Sr3MgP (space group Pm-3m)
functional: r2SCAN+rVV10
energy above hull (E_hull): 105 meV atom⁻¹
E_coh: 2.82 eV/atom
mass density: 2.57 g/cm^3

BrSbSr4Te2 (space group I4/mmm)
functional: DFT-HSE06
computed energy gap: 1.71 eV